[r²SCAN] ZrGaAlGe in I-4m2, (112) slab: work function = 4.18 eV
[LDA] Co3Ni3GeP2 in P-62m, (30-32) slab, nonmagnetic calculation: work function = 4.97 eV
[r²SCAN] ZrTiN2 in R-3m, (10-17) surface: work function = 2.94 eV
[r²SCAN] SrRh in I41/amd, (001) slab: work function = 2.42 eV
[r²SCAN] IrPt3Sn4 in P-3m1, (10-10) slab: work function = 4.49 eV
[r²SCAN] VRu2Ir in Cmcm, (041) slab: work function = 4.90 eV
[r²SCAN] NiSeS in Imma, (110) slab, nonmagnetic calculation: work function = 5.00 eV
[r²SCAN] Y6Hf12Ga4N9 in C2/m, (10-1) slab: work function = 3.19 eV
[r²SCAN] Hf4C3O2 in P-3m1, (0001) slab: work function = 5.22 eV
[r²SCAN] TaW2Ga2B4 in Immm, (010) slab: work function = 4.07 eV
[PBEsol] Pt3BiSb2 in Cmcm, (010) slab: work function = 4.01 eV
[r²SCAN] MgPtSi in Pnma, (101) surface: work function = 3.83 eV
[r2SCAN+rVV10] BiSc5Te4 in Immm, (010) slab: work function = 3.23 eV
[r²SCAN] Ta4PtZn2 in P6222, (11-26) slab: work function = 4.28 eV
[r²SCAN] Y2RhAs2 in P63/mmc, (11-28) slab: work function = 3.87 eV
[r²SCAN] Ni2B in Cmce, (111) slab, nonmagnetic calculation: work function = 4.74 eV
[PBEsol] Ti4CuAu3 in Pmm2, (010) slab: work function = 4.51 eV
[r²SCAN] Th2Tc3CoSi4 in Ibam, (001) slab, nonmagnetic calculation: work function = 2.89 eV
[r²SCAN] W4IrB4 in C2/m, (112) slab: work function = 4.93 eV
[r²SCAN] NaTh2Ga2Ge2N2 in P-3m1, (0001) surface: work function = 2.71 eV
[r²SCAN] SrMoN2 in P63/mmc, (10-12) slab: work function = 2.76 eV
[r²SCAN] Ba in Im-3m, (100) surface: work function = 2.30 eV [lab value: Ba (bcc (A2), Im-3m): work function = 2.56 eV (photoelectric)]
[r²SCAN] Ti3Co4Ga in R-3m, (0001) slab: work function = 4.60 eV
[r²SCAN] Sc2WAl3 in R-3m, (11-23) slab: work function = 3.99 eV
[r2SCAN+rVV10] Sr2ScGaSiO3 in P4/nmm, (001) surface: work function = 2.52 eV
[r²SCAN] CoPd in P4/nmm, (100) slab: work function = 4.50 eV
[r2SCAN+rVV10] CsSb in Cmcm, (010) slab: work function = 1.79 eV
[r²SCAN] Li2PtSi3 in P63/mmc, (10-12) surface: work function = 4.05 eV
[r²SCAN] Ta2Os4IrGeB2 in P4/mbm, (100) slab: work function = 4.46 eV
[r²SCAN] Mo3NiPt2 in P21/m, (010) surface, no spin: work function = 5.03 eV
[r²SCAN] Zr2TaC2 in C2/c, (11-1) slab: work function = 3.51 eV
[r²SCAN] Fe6Ga in R-3m, (11-23) slab: work function = 4.27 eV